Simulation summary

aqueous [Ni(NH2O)(H2O)5]⁺, octahedral, triplet, ligand bound by 1 amine N; ligand, in any protonation state: hydroxylamine by ωB97M-V/SMD//B3LYP-D4 with no outer waters → Wiberg bond order between nickel and the ligand's amine nitrogen 0.27, minimum nickel–water Wiberg bond index 0.15, highest Wiberg bond index (WBI) between Ni and a coordinated water molecule 0.16